Relaxed structures from a DFT study of these cases:
- a 2-atom Fe cluster on bare MgO(100)
- a single Fe adatom on bare MgO(100)
- a 3-atom Fe cluster on bare MgO(100)
- a 4-atom Fe cluster on bare MgO(100)
- a 5-atom Fe cluster on bare MgO(100)
- a 6-atom Fe cluster on bare MgO(100)

They can include metastable forms and reference structures, such as a clean host or a free molecule. Learned potentials proposed many of the starting structures, and made any amorphous part.

A slab (FeMg48O48, net moment 4 μB), relaxed in r2SCAN+rVV10 with the first 32 atoms held:
97
Lattice="11.8655 0 0 0 11.8655 0 0 0 22.7" pbc="T T F"
O 1.465 1.476 2
O 4.431 1.476 2
O 7.398 1.476 2
O 10.364 1.476 2
Mg 2.948 2.96 2.04
Mg 5.915 2.96 2.04
Mg 8.881 2.96 2.04
Mg 11.847 2.96 2.04
O 1.465 4.443 2
O 4.431 4.443 2
O 7.398 4.443 2
O 10.364 4.443 2
Mg 2.948 5.926 2.04
Mg 5.915 5.926 2.04
Mg 8.881 5.926 2.04
Mg 11.847 5.926 2.04
O 1.465 7.409 2
O 4.431 7.409 2
O 7.398 7.409 2
O 10.364 7.409 2
Mg 2.948 8.892 2.04
Mg 5.915 8.892 2.04
Mg 8.881 8.892 2.04
Mg 11.847 8.892 2.04
O 1.465 10.376 2
O 4.431 10.376 2
O 7.398 10.376 2
O 10.364 10.376 2
Mg 2.948 11.859 2.04
Mg 5.915 11.859 2.04
Mg 8.881 11.859 2.04
Mg 11.847 11.859 2.04
Mg 1.465 1.475 4.127
Mg 4.436 1.472 4.118
Mg 7.398 1.475 4.119
Mg 10.359 1.472 4.118
O 2.94 2.968 4.139
O 5.914 2.958 4.117
O 8.881 2.958 4.117
O 11.856 2.968 4.139
Mg 1.465 4.443 4.106
Mg 4.433 4.443 4.127
Mg 7.398 4.443 4.118
Mg 10.363 4.443 4.127
O 2.94 5.918 4.139
O 5.914 5.928 4.117
O 8.881 5.928 4.118
O 11.856 5.918 4.139
Mg 1.465 7.41 4.127
Mg 4.436 7.414 4.118
Mg 7.398 7.411 4.12
Mg 10.359 7.414 4.118
O 2.95 8.892 4.118
O 5.916 8.894 4.117
O 8.88 8.894 4.117
O 11.845 8.892 4.118
Mg 1.465 10.376 4.117
Mg 4.433 10.376 4.119
Mg 7.398 10.376 4.118
Mg 10.363 10.376 4.119
O 2.95 11.859 4.118
O 5.916 11.857 4.117
O 8.88 11.857 4.117
O 11.845 11.859 4.118
O 1.465 1.47 6.224
O 4.445 1.463 6.232
O 7.398 1.476 6.236
O 10.35 1.463 6.232
Mg 3.005 2.904 6.23
Mg 11.79 2.904 6.23
Mg 5.925 2.959 6.203
Mg 8.87 2.959 6.203
O 4.438 4.443 6.223
O 7.398 4.443 6.234
O 10.357 4.443 6.224
Mg 5.925 5.926 6.203
Mg 8.871 5.926 6.203
Mg 3.004 5.982 6.23
Mg 11.791 5.982 6.23
O 1.465 7.416 6.224
O 4.445 7.423 6.232
O 7.398 7.409 6.236
O 10.351 7.423 6.233
Mg 2.948 8.903 6.203
Mg 5.918 8.896 6.202
Mg 8.878 8.896 6.203
Mg 11.847 8.903 6.203
O 1.465 10.376 6.234
O 4.431 10.376 6.236
O 7.398 10.376 6.237
O 10.364 10.376 6.236
Mg 2.948 11.849 6.203
Mg 11.847 11.849 6.203
Mg 5.918 11.856 6.202
Mg 8.878 11.856 6.203
O 1.465 4.444 6.351
Fe 1.464 4.442 8.245

A slab (FeMg48O48, net moment 4 μB), relaxed in PBEsol with the first 32 atoms held:
97
Lattice="11.8655 0 0 0 11.8655 0 0 0 22.7" pbc="T T F"
O 1.465 1.476 2
O 4.431 1.476 2
O 7.398 1.476 2
O 10.364 1.476 2
Mg 2.948 2.96 2.04
Mg 5.915 2.96 2.04
Mg 8.881 2.96 2.04
Mg 11.847 2.96 2.04
O 1.465 4.443 2
O 4.431 4.443 2
O 7.398 4.443 2
O 10.364 4.443 2
Mg 2.948 5.926 2.04
Mg 5.915 5.926 2.04
Mg 8.881 5.926 2.04
Mg 11.847 5.926 2.04
O 1.465 7.409 2
O 4.431 7.409 2
O 7.398 7.409 2
O 10.364 7.409 2
Mg 2.948 8.892 2.04
Mg 5.915 8.892 2.04
Mg 8.881 8.892 2.04
Mg 11.847 8.892 2.04
O 1.465 10.376 2
O 4.431 10.376 2
O 7.398 10.376 2
O 10.364 10.376 2
Mg 2.948 11.859 2.04
Mg 5.915 11.859 2.04
Mg 8.881 11.859 2.04
Mg 11.847 11.859 2.04
Mg 1.465 1.476 4.142
Mg 4.436 1.472 4.132
Mg 7.398 1.475 4.133
Mg 10.36 1.472 4.132
O 5.914 2.958 4.13
O 8.881 2.958 4.13
Mg 1.465 4.443 4.115
Mg 4.432 4.443 4.142
Mg 7.398 4.443 4.132
Mg 10.363 4.443 4.143
O 5.914 5.928 4.13
O 8.881 5.928 4.13
Mg 1.465 7.41 4.142
Mg 4.436 7.414 4.132
Mg 7.398 7.411 4.134
Mg 10.359 7.414 4.133
O 2.95 8.892 4.13
O 5.916 8.894 4.13
O 8.879 8.894 4.13
O 11.845 8.892 4.13
Mg 1.465 10.376 4.132
Mg 4.433 10.376 4.133
Mg 7.398 10.376 4.132
Mg 10.362 10.376 4.134
O 2.95 11.859 4.13
O 5.916 11.857 4.13
O 8.879 11.857 4.13
O 11.845 11.859 4.13
O 2.94 2.968 4.154
O 11.856 2.968 4.154
O 2.939 5.918 4.154
O 11.856 5.918 4.154
Mg 5.925 2.959 6.228
Mg 8.87 2.959 6.228
Mg 5.925 5.926 6.228
Mg 8.87 5.926 6.228
Mg 2.948 8.903 6.228
Mg 5.918 8.896 6.227
Mg 8.877 8.896 6.228
Mg 11.847 8.903 6.228
Mg 2.948 11.848 6.228
Mg 11.847 11.848 6.228
Mg 5.918 11.855 6.227
Mg 8.877 11.855 6.227
O 1.465 1.468 6.253
O 4.447 1.461 6.262
O 7.398 1.476 6.266
O 10.348 1.461 6.262
Mg 3.007 2.902 6.261
Mg 11.789 2.902 6.261
O 4.439 4.443 6.253
O 7.398 4.443 6.265
O 10.356 4.443 6.253
Mg 3.006 5.984 6.261
Mg 11.79 5.984 6.261
O 1.465 7.417 6.253
O 4.447 7.425 6.262
O 7.398 7.41 6.266
O 10.348 7.425 6.263
O 1.465 10.376 6.265
O 4.432 10.376 6.266
O 7.398 10.376 6.267
O 10.364 10.376 6.266
O 1.465 4.443 6.367
Fe 1.465 4.442 8.238

A slab (FeMg48O48, net moment 4 μB), relaxed in rev-vdW-DF2 with the first 32 atoms held:
97
Lattice="11.8655 0 0 0 11.8655 0 0 0 22.7" pbc="T T F"
O 1.465 1.476 2
O 4.431 1.476 2
O 7.398 1.476 2
O 10.364 1.476 2
Mg 2.948 2.96 2.04
Mg 5.915 2.96 2.04
Mg 8.881 2.96 2.04
Mg 11.847 2.96 2.04
O 1.465 4.443 2
O 4.431 4.443 2
O 7.398 4.443 2
O 10.364 4.443 2
Mg 2.948 5.926 2.04
Mg 5.915 5.926 2.04
Mg 8.881 5.926 2.04
Mg 11.847 5.926 2.04
O 1.465 7.409 2
O 4.431 7.409 2
O 7.398 7.409 2
O 10.364 7.409 2
Mg 2.948 8.892 2.04
Mg 5.915 8.892 2.04
Mg 8.881 8.892 2.04
Mg 11.847 8.892 2.04
O 1.465 10.376 2
O 4.431 10.376 2
O 7.398 10.376 2
O 10.364 10.376 2
Mg 2.948 11.859 2.04
Mg 5.915 11.859 2.04
Mg 8.881 11.859 2.04
Mg 11.847 11.859 2.04
Mg 4.435 1.472 4.148
Mg 7.398 1.475 4.149
Mg 10.36 1.472 4.148
O 5.914 2.958 4.147
O 8.881 2.958 4.147
Mg 1.465 4.443 4.128
Mg 7.398 4.443 4.147
O 5.914 5.928 4.147
O 8.881 5.928 4.147
Mg 4.435 7.413 4.148
Mg 7.398 7.411 4.149
Mg 10.36 7.413 4.149
O 2.95 8.892 4.147
O 5.916 8.894 4.147
O 8.88 8.894 4.147
O 11.845 8.892 4.147
Mg 1.465 10.376 4.147
Mg 4.433 10.376 4.149
Mg 7.398 10.376 4.148
Mg 10.362 10.376 4.149
O 2.95 11.859 4.147
O 5.916 11.857 4.147
O 8.88 11.857 4.147
O 11.845 11.859 4.147
Mg 1.465 1.476 4.159
O 2.939 2.969 4.171
O 11.856 2.969 4.171
Mg 4.432 4.443 4.159
Mg 10.363 4.443 4.16
O 2.939 5.917 4.171
O 11.856 5.917 4.171
Mg 1.465 7.41 4.16
O 1.465 1.47 6.281
O 4.446 1.462 6.291
O 7.398 1.476 6.295
O 10.35 1.462 6.292
Mg 3.003 2.905 6.296
Mg 11.793 2.905 6.297
Mg 5.925 2.96 6.264
Mg 8.871 2.96 6.264
O 4.437 4.443 6.281
O 7.398 4.443 6.293
O 10.358 4.443 6.281
Mg 5.925 5.926 6.264
Mg 8.871 5.926 6.264
Mg 3.003 5.981 6.297
Mg 11.793 5.981 6.297
O 1.465 7.415 6.281
O 4.446 7.423 6.292
O 7.398 7.41 6.295
O 10.35 7.423 6.292
Mg 2.948 8.902 6.264
Mg 5.918 8.896 6.264
Mg 8.878 8.896 6.264
Mg 11.847 8.902 6.264
O 1.465 10.376 6.293
O 4.432 10.376 6.295
O 7.398 10.376 6.296
O 10.364 10.376 6.295
Mg 2.948 11.849 6.264
Mg 11.847 11.849 6.264
Mg 5.918 11.856 6.264
Mg 8.878 11.856 6.264
O 1.465 4.443 6.429
Fe 1.465 4.443 8.333

A slab (Fe2Mg48O48, net moment 6 μB), relaxed in r2SCAN+rVV10 with the first 32 atoms held:
98
Lattice="11.8655 0 0 0 11.8655 0 0 0 22.7" pbc="T T F"
O 1.465 1.476 2
O 4.431 1.476 2
O 7.398 1.476 2
O 10.364 1.476 2
Mg 2.948 2.96 2.04
Mg 5.915 2.96 2.04
Mg 8.881 2.96 2.04
Mg 11.847 2.96 2.04
O 1.465 4.443 2
O 4.431 4.443 2
O 7.398 4.443 2
O 10.364 4.443 2
Mg 2.948 5.926 2.04
Mg 5.915 5.926 2.04
Mg 8.881 5.926 2.04
Mg 11.847 5.926 2.04
O 1.465 7.409 2
O 4.431 7.409 2
O 7.398 7.409 2
O 10.364 7.409 2
Mg 2.948 8.892 2.04
Mg 5.915 8.892 2.04
Mg 8.881 8.892 2.04
Mg 11.847 8.892 2.04
O 1.465 10.376 2
O 4.431 10.376 2
O 7.398 10.376 2
O 10.364 10.376 2
Mg 2.948 11.859 2.04
Mg 5.915 11.859 2.04
Mg 8.881 11.859 2.04
Mg 11.847 11.859 2.04
Mg 1.472 1.481 4.119
Mg 4.431 1.479 4.111
Mg 7.39 1.481 4.119
Mg 10.364 1.476 4.125
O 2.951 2.966 4.109
O 5.912 2.966 4.109
O 8.886 2.954 4.129
O 11.842 2.954 4.129
Mg 1.471 4.447 4.115
Mg 4.431 4.445 4.113
Mg 7.392 4.447 4.115
Mg 10.364 4.444 4.122
O 2.95 5.926 4.114
O 5.913 5.926 4.113
O 8.879 5.926 4.114
O 11.85 5.926 4.114
Mg 1.471 7.405 4.115
Mg 4.431 7.407 4.113
Mg 7.392 7.405 4.115
Mg 10.364 7.408 4.122
O 2.951 8.886 4.109
O 5.912 8.886 4.109
O 8.886 8.898 4.129
O 11.842 8.898 4.129
Mg 1.472 10.371 4.119
Mg 4.431 10.373 4.111
Mg 7.391 10.371 4.119
Mg 10.364 10.376 4.125
O 2.95 11.859 4.108
O 5.913 11.859 4.108
O 8.896 11.859 4.162
O 11.832 11.859 4.162
O 1.5 1.496 6.2
O 4.431 1.478 6.223
O 7.362 1.496 6.2
Mg 0.027 3.009 6.214
Mg 2.961 2.963 6.195
Mg 5.902 2.963 6.195
Mg 8.836 3.009 6.214
O 4.431 4.444 6.229
O 1.476 4.455 6.228
O 7.387 4.455 6.228
O 10.364 4.453 6.226
Mg 2.953 5.926 6.198
Mg 5.909 5.926 6.198
Mg 8.881 5.926 6.2
Mg 11.847 5.926 6.2
O 1.476 7.397 6.228
O 4.431 7.408 6.229
O 7.387 7.397 6.228
O 10.364 7.399 6.226
Mg 0.027 8.843 6.214
Mg 8.835 8.843 6.215
Mg 2.961 8.889 6.195
Mg 5.902 8.89 6.195
O 1.5 10.356 6.2
O 4.431 10.374 6.223
O 7.362 10.356 6.2
Mg 2.974 11.859 6.193
Mg 5.889 11.859 6.193
O 10.364 1.551 6.314
O 10.365 10.3 6.314
Mg 0.121 11.859 6.269
Mg 8.742 11.859 6.269
Fe 10.363 1.073 8.173
Fe 10.365 10.779 8.173

A slab (Fe2Mg48O48, net moment 6 μB), relaxed in r2SCAN+rVV10 with the first 32 atoms held:
98
Lattice="11.8655 0 0 0 11.8655 0 0 0 22.7" pbc="T T F"
O 1.465 1.476 2
O 4.431 1.476 2
O 7.398 1.476 2
O 10.364 1.476 2
Mg 2.948 2.96 2.04
Mg 5.915 2.96 2.04
Mg 8.881 2.96 2.04
Mg 11.847 2.96 2.04
O 1.465 4.443 2
O 4.431 4.443 2
O 7.398 4.443 2
O 10.364 4.443 2
Mg 2.948 5.926 2.04
Mg 5.915 5.926 2.04
Mg 8.881 5.926 2.04
Mg 11.847 5.926 2.04
O 1.465 7.409 2
O 4.431 7.409 2
O 7.398 7.409 2
O 10.364 7.409 2
Mg 2.948 8.892 2.04
Mg 5.915 8.892 2.04
Mg 8.881 8.892 2.04
Mg 11.847 8.892 2.04
O 1.465 10.376 2
O 4.431 10.376 2
O 7.398 10.376 2
O 10.364 10.376 2
Mg 2.948 11.859 2.04
Mg 5.915 11.859 2.04
Mg 8.881 11.859 2.04
Mg 11.847 11.859 2.04
Mg 1.466 1.475 4.123
Mg 4.437 1.472 4.116
Mg 7.398 1.474 4.115
Mg 10.358 1.472 4.115
O 2.944 2.964 4.13
O 5.918 2.954 4.111
O 8.879 2.954 4.111
O 11.852 2.965 4.13
Mg 1.466 4.444 4.13
Mg 4.438 4.437 4.121
Mg 7.398 4.44 4.113
Mg 10.358 4.439 4.122
O 5.916 5.926 4.11
O 8.879 5.926 4.11
Mg 1.464 7.408 4.13
Mg 4.437 7.413 4.122
Mg 7.397 7.412 4.113
Mg 10.357 7.415 4.122
O 2.943 8.887 4.13
O 5.917 8.898 4.111
O 8.878 8.899 4.111
O 11.851 8.888 4.13
Mg 1.464 10.377 4.123
Mg 4.437 10.38 4.115
Mg 7.398 10.378 4.115
Mg 10.358 10.38 4.116
O 2.951 11.858 4.116
O 5.916 11.859 4.115
O 8.879 11.859 4.115
O 11.844 11.859 4.116
O 2.934 5.926 4.165
O 11.861 5.926 4.165
O 1.465 1.464 6.23
O 4.442 1.464 6.232
O 7.398 1.475 6.234
O 10.354 1.466 6.232
Mg 2.995 2.908 6.221
Mg 11.804 2.909 6.212
Mg 5.928 2.956 6.199
Mg 8.869 2.957 6.198
O 4.469 4.422 6.206
O 7.399 4.442 6.227
O 10.331 4.425 6.208
Mg 5.942 5.925 6.196
Mg 8.854 5.927 6.197
O 4.465 7.427 6.207
O 7.397 7.41 6.227
O 10.326 7.43 6.206
Mg 2.992 8.943 6.212
Mg 5.926 8.895 6.198
Mg 8.867 8.896 6.199
Mg 11.801 8.944 6.221
O 1.465 10.388 6.23
O 4.441 10.386 6.232
O 7.397 10.377 6.234
O 10.353 10.388 6.233
Mg 2.947 11.858 6.202
Mg 5.919 11.858 6.202
Mg 8.876 11.859 6.202
Mg 11.849 11.859 6.202
O 1.472 4.36 6.321
Mg 3.092 5.917 6.278
Mg 11.703 5.935 6.279
O 1.458 7.492 6.321
Fe 1.4 4.848 8.181
Fe 1.53 7.005 8.181

A slab (Fe2Mg48O48, net moment 8 μB), relaxed in r2SCAN+rVV10 with the first 32 atoms held:
98
Lattice="11.8655 0 0 0 11.8655 0 0 0 22.7" pbc="T T F"
O 1.465 1.476 2
O 4.431 1.476 2
O 7.398 1.476 2
O 10.364 1.476 2
Mg 2.948 2.96 2.04
Mg 5.915 2.96 2.04
Mg 8.881 2.96 2.04
Mg 11.847 2.96 2.04
O 1.465 4.443 2
O 4.431 4.443 2
O 7.398 4.443 2
O 10.364 4.443 2
Mg 2.948 5.926 2.04
Mg 5.915 5.926 2.04
Mg 8.881 5.926 2.04
Mg 11.847 5.926 2.04
O 1.465 7.409 2
O 4.431 7.409 2
O 7.398 7.409 2
O 10.364 7.409 2
Mg 2.948 8.892 2.04
Mg 5.915 8.892 2.04
Mg 8.881 8.892 2.04
Mg 11.847 8.892 2.04
O 1.465 10.376 2
O 4.431 10.376 2
O 7.398 10.376 2
O 10.364 10.376 2
Mg 2.948 11.859 2.04
Mg 5.915 11.859 2.04
Mg 8.881 11.859 2.04
Mg 11.847 11.859 2.04
O 8.881 0.004 4.145
Mg 1.466 1.476 4.122
Mg 4.429 1.476 4.121
Mg 7.397 1.476 4.12
Mg 10.365 1.476 4.122
O 8.881 2.949 4.146
O 2.948 2.962 4.116
O 5.921 2.955 4.129
O 11.841 2.954 4.13
Mg 1.468 4.447 4.119
Mg 4.427 4.447 4.118
Mg 7.393 4.448 4.122
Mg 10.37 4.449 4.119
O 2.949 5.928 4.116
O 5.912 5.926 4.116
O 8.879 5.926 4.116
O 11.851 5.928 4.113
Mg 1.467 7.409 4.118
Mg 4.43 7.409 4.118
Mg 7.396 7.409 4.117
Mg 10.366 7.409 4.118
O 2.949 8.891 4.116
O 5.912 8.892 4.116
O 8.879 8.893 4.116
O 11.851 8.89 4.114
Mg 1.468 10.371 4.118
Mg 4.428 10.372 4.118
Mg 7.393 10.371 4.122
Mg 10.37 10.369 4.119
O 2.948 11.856 4.116
O 5.921 11.864 4.13
O 11.841 11.864 4.131
O 1.468 1.476 6.224
O 4.423 1.477 6.222
Mg 0.025 2.994 6.224
Mg 2.946 2.959 6.205
Mg 5.867 2.99 6.218
Mg 8.884 3.058 6.231
O 1.474 4.451 6.232
O 4.423 4.45 6.232
O 7.385 4.456 6.228
O 10.377 4.465 6.208
Mg 2.948 5.929 6.204
Mg 5.911 5.934 6.204
Mg 8.882 5.944 6.204
Mg 11.85 5.935 6.202
O 1.466 7.409 6.234
O 4.431 7.409 6.235
O 7.397 7.409 6.232
O 10.364 7.409 6.232
Mg 2.948 8.889 6.204
Mg 5.912 8.884 6.204
Mg 8.882 8.875 6.203
Mg 11.85 8.883 6.202
O 1.474 10.367 6.232
O 4.423 10.368 6.231
O 7.386 10.363 6.226
O 10.377 10.354 6.21
Mg 0.025 11.824 6.222
Mg 5.867 11.828 6.221
Mg 8.888 11.761 6.229
Mg 2.947 11.86 6.205
O 7.378 1.478 6.3
O 10.383 1.475 6.311
Fe 7.757 1.452 8.32
Fe 10.024 1.496 8.322

A slab (Fe2Mg48O48, net moment 6 μB), relaxed in r2SCAN+rVV10 with the first 32 atoms held:
98
Lattice="11.8655 0 0 0 11.8655 0 0 0 22.7" pbc="T T F"
O 1.465 1.476 2
O 4.431 1.476 2
O 7.398 1.476 2
O 10.364 1.476 2
Mg 2.948 2.96 2.04
Mg 5.915 2.96 2.04
Mg 8.881 2.96 2.04
Mg 11.847 2.96 2.04
O 1.465 4.443 2
O 4.431 4.443 2
O 7.398 4.443 2
O 10.364 4.443 2
Mg 2.948 5.926 2.04
Mg 5.915 5.926 2.04
Mg 8.881 5.926 2.04
Mg 11.847 5.926 2.04
O 1.465 7.409 2
O 4.431 7.409 2
O 7.398 7.409 2
O 10.364 7.409 2
Mg 2.948 8.892 2.04
Mg 5.915 8.892 2.04
Mg 8.881 8.892 2.04
Mg 11.847 8.892 2.04
O 1.465 10.376 2
O 4.431 10.376 2
O 7.398 10.376 2
O 10.364 10.376 2
Mg 2.948 11.859 2.04
Mg 5.915 11.859 2.04
Mg 8.881 11.859 2.04
Mg 11.847 11.859 2.04
Mg 1.467 1.475 4.119
Mg 4.431 1.476 4.117
Mg 7.396 1.475 4.119
Mg 10.365 1.475 4.117
O 2.95 2.959 4.117
O 5.913 2.958 4.117
O 8.88 2.961 4.118
O 11.848 2.962 4.119
Mg 1.47 4.439 4.118
Mg 4.43 4.441 4.119
Mg 7.39 4.435 4.112
Mg 10.367 4.44 4.124
O 2.949 5.923 4.116
O 5.916 5.925 4.118
O 8.886 5.931 4.128
O 11.837 5.932 4.138
Mg 1.463 7.414 4.131
Mg 4.429 7.41 4.117
Mg 7.396 7.412 4.124
Mg 10.368 7.413 4.108
O 2.951 8.895 4.116
O 5.916 8.893 4.118
O 8.887 8.882 4.138
O 11.838 8.883 4.148
Mg 1.466 10.377 4.122
Mg 4.43 10.377 4.119
Mg 7.394 10.381 4.118
Mg 10.369 10.373 4.131
O 2.951 11.862 4.116
O 5.914 11.86 4.117
O 8.878 11.86 4.116
O 11.85 11.861 4.116
Mg 8.883 0.003 6.2
Mg 11.849 0.002 6.202
O 1.466 1.479 6.237
O 4.433 1.477 6.237
O 7.397 1.477 6.236
O 10.364 1.48 6.235
Mg 8.881 2.947 6.2
Mg 11.849 2.95 6.202
Mg 2.95 2.957 6.201
Mg 5.91 2.956 6.2
O 1.478 4.429 6.233
O 4.432 4.443 6.236
O 7.385 4.431 6.232
O 10.361 4.439 6.236
Mg 0.043 5.877 6.23
Mg 2.958 5.928 6.2
Mg 5.902 5.926 6.2
Mg 8.823 5.869 6.187
O 1.481 7.403 6.212
O 4.434 7.409 6.235
O 7.393 7.406 6.236
Mg 2.957 8.893 6.202
Mg 5.904 8.894 6.202
Mg 8.832 8.953 6.23
O 1.489 10.399 6.224
O 4.434 10.376 6.236
O 7.384 10.388 6.233
O 10.358 10.391 6.212
Mg 2.952 11.863 6.2
Mg 5.912 11.861 6.201
O 10.324 7.369 6.332
Mg 0.046 8.956 6.3
Fe 10.432 7.475 8.199
Fe 11.683 8.721 9.386

A slab (Fe2Mg48O48, net moment 6 μB), relaxed in r2SCAN+rVV10 with the first 32 atoms held:
98
Lattice="11.8655 0 0 0 11.8655 0 0 0 22.7" pbc="T T F"
O 1.465 1.476 2
O 4.431 1.476 2
O 7.398 1.476 2
O 10.364 1.476 2
Mg 2.948 2.96 2.04
Mg 5.915 2.96 2.04
Mg 8.881 2.96 2.04
Mg 11.847 2.96 2.04
O 1.465 4.443 2
O 4.431 4.443 2
O 7.398 4.443 2
O 10.364 4.443 2
Mg 2.948 5.926 2.04
Mg 5.915 5.926 2.04
Mg 8.881 5.926 2.04
Mg 11.847 5.926 2.04
O 1.465 7.409 2
O 4.431 7.409 2
O 7.398 7.409 2
O 10.364 7.409 2
Mg 2.948 8.892 2.04
Mg 5.915 8.892 2.04
Mg 8.881 8.892 2.04
Mg 11.847 8.892 2.04
O 1.465 10.376 2
O 4.431 10.376 2
O 7.398 10.376 2
O 10.364 10.376 2
Mg 2.948 11.859 2.04
Mg 5.915 11.859 2.04
Mg 8.881 11.859 2.04
Mg 11.847 11.859 2.04
Mg 1.465 1.476 4.115
Mg 4.433 1.476 4.117
Mg 7.398 1.476 4.116
Mg 10.362 1.476 4.117
O 2.95 2.96 4.115
O 5.916 2.958 4.115
O 8.879 2.958 4.115
O 11.845 2.96 4.115
Mg 1.465 4.442 4.125
Mg 4.436 4.438 4.116
Mg 7.398 4.441 4.118
Mg 10.359 4.438 4.116
O 2.941 5.933 4.135
O 5.915 5.924 4.115
O 8.881 5.924 4.115
O 11.855 5.933 4.136
Mg 1.465 7.409 4.102
Mg 4.432 7.409 4.125
Mg 7.398 7.409 4.116
Mg 10.363 7.409 4.125
O 2.941 8.885 4.135
O 5.915 8.894 4.115
O 8.881 8.894 4.115
O 11.855 8.885 4.135
Mg 1.465 10.376 4.125
Mg 4.436 10.381 4.116
Mg 7.398 10.377 4.118
Mg 10.359 10.38 4.116
O 2.95 11.859 4.115
O 5.916 11.86 4.115
O 8.879 11.86 4.116
O 11.845 11.859 4.115
Mg 2.948 0.003 6.198
Mg 11.848 0.002 6.198
O 1.465 1.476 6.23
O 4.431 1.476 6.232
O 7.398 1.476 6.234
O 10.364 1.477 6.232
Mg 2.947 2.95 6.198
Mg 5.917 2.957 6.197
Mg 8.878 2.957 6.197
Mg 11.847 2.95 6.198
O 1.465 4.435 6.219
O 4.446 4.429 6.228
O 7.398 4.442 6.232
O 10.35 4.428 6.228
Mg 3.003 5.872 6.226
Mg 5.924 5.926 6.198
Mg 8.872 5.926 6.198
Mg 11.793 5.871 6.226
O 4.439 7.409 6.219
O 7.398 7.409 6.231
O 10.356 7.409 6.219
Mg 3.003 8.947 6.226
Mg 5.924 8.893 6.198
Mg 8.871 8.892 6.198
Mg 11.793 8.947 6.226
O 1.465 10.383 6.219
O 4.446 10.39 6.228
O 7.398 10.376 6.232
O 10.35 10.39 6.228
Mg 5.918 11.862 6.197
Mg 8.878 11.862 6.197
O 1.466 7.409 6.307
Fe 1.462 7.409 8.173
Fe 1.439 7.41 10.333

A slab (Fe2Mg48O48, net moment 6 μB), relaxed in PBEsol with the first 32 atoms held:
98
Lattice="11.8655 0 0 0 11.8655 0 0 0 22.7" pbc="T T F"
O 1.465 1.476 2
O 4.431 1.476 2
O 7.398 1.476 2
O 10.364 1.476 2
Mg 2.948 2.96 2.04
Mg 5.915 2.96 2.04
Mg 8.881 2.96 2.04
Mg 11.847 2.96 2.04
O 1.465 4.443 2
O 4.431 4.443 2
O 7.398 4.443 2
O 10.364 4.443 2
Mg 2.948 5.926 2.04
Mg 5.915 5.926 2.04
Mg 8.881 5.926 2.04
Mg 11.847 5.926 2.04
O 1.465 7.409 2
O 4.431 7.409 2
O 7.398 7.409 2
O 10.364 7.409 2
Mg 2.948 8.892 2.04
Mg 5.915 8.892 2.04
Mg 8.881 8.892 2.04
Mg 11.847 8.892 2.04
O 1.465 10.376 2
O 4.431 10.376 2
O 7.398 10.376 2
O 10.364 10.376 2
Mg 2.948 11.859 2.04
Mg 5.915 11.859 2.04
Mg 8.881 11.859 2.04
Mg 11.847 11.859 2.04
Mg 1.466 1.475 4.138
Mg 4.436 1.472 4.13
Mg 7.399 1.474 4.129
Mg 10.361 1.475 4.131
O 2.945 2.964 4.144
O 5.918 2.953 4.125
O 8.88 2.955 4.125
O 11.854 2.966 4.145
Mg 1.466 4.443 4.14
Mg 4.439 4.436 4.135
Mg 7.399 4.44 4.127
Mg 10.359 4.439 4.136
O 5.916 5.925 4.124
O 8.88 5.927 4.124
Mg 1.463 7.41 4.14
Mg 4.436 7.413 4.136
Mg 7.397 7.412 4.127
Mg 10.356 7.416 4.135
O 2.941 8.885 4.145
O 5.916 8.897 4.124
O 8.877 8.899 4.125
O 11.85 8.888 4.144
Mg 1.464 10.377 4.138
Mg 4.435 10.377 4.131
Mg 7.397 10.378 4.129
Mg 10.359 10.381 4.13
O 2.951 11.858 4.129
O 5.916 11.858 4.128
O 8.879 11.86 4.129
O 11.845 11.86 4.129
O 2.935 5.925 4.175
O 11.861 5.927 4.175
Mg 2.994 2.905 6.247
Mg 11.811 2.918 6.249
Mg 5.93 2.954 6.223
Mg 8.871 2.957 6.223
O 4.47 4.418 6.241
O 10.333 4.428 6.236
Mg 5.94 5.924 6.223
Mg 8.855 5.928 6.223
O 4.462 7.425 6.236
O 10.326 7.434 6.241
Mg 2.984 8.934 6.249
Mg 5.924 8.895 6.223
Mg 8.865 8.898 6.224
Mg 11.802 8.946 6.248
Mg 2.947 11.855 6.227
Mg 5.919 11.857 6.226
Mg 8.877 11.861 6.226
Mg 11.848 11.862 6.227
O 1.467 1.464 6.259
O 4.443 1.462 6.262
O 7.399 1.475 6.263
O 10.356 1.469 6.263
O 1.488 4.366 6.347
O 7.4 4.441 6.257
Mg 3.083 5.908 6.289
Mg 11.712 5.944 6.289
O 7.395 7.41 6.257
O 1.442 7.486 6.347
O 1.463 10.387 6.259
O 4.44 10.383 6.263
O 7.396 10.377 6.263
O 10.352 10.39 6.263
Fe 1.347 4.907 8.193
Fe 1.582 6.945 8.193
